Calculated properties

Calculations on a Zn atom (bonded to 5 O at 2.00 to 2.27 Å; bonded to the added O; 5.8 Å into the amorphous InGa3Zn2O8 from the interface) at interstitial O (charge 0; 6.4 Å into the amorphous InGa3Zn2O8 from the interface) in a stack of all-amorphous Al2O3-on-InGa3Zn2O8 stack with HSE06 (remark: one small model of the interface; includes a wider rearrangement of the stack; atoms move off their sites) yield a ground-state intrinsic atomic orbital charge q_IAO of Zn of 1.53 e.